Simulation summary

Task: estimate the MACE-MPA-0 (machine-learned potential) result for GeSiN2O in Cc, monoclinic.
Answer: E_form -1.19 eV/atom

Q: What does HSE06 hybrid DFT give for Zr12C6As2PSe3 in P-62m, hexagonal?
A: The E_form is -1.30 eV/atom.